- CuGeO3, Li-for-Cu substitution in a sheet, 1 in 6: r2SCAN meta-GGA energy of substitution -1.8 eV
- Sc4RuZnGa2 in R-3m, #166, (10-10) facet, 6.7 Å film: DFT (PBEsol) DOS near E_F (about ±0.2 eV) 0.723 states/eV per atom